Calculated properties

At the r2SCAN+rVV10 level, Pb2SnBr6 [C2/m, No. 12] shows an εs of 40.

At the r²SCAN level, NaScF4 [Cc, No. 9] shows an εs of 9.

At the r2SCAN+rVV10 level, K4PtTe2 [R-3m, No. 166] shows an εs of 7.

According to r2SCAN+rVV10, Li2NiP2 [Cmcm, No. 63] has an εs of 14.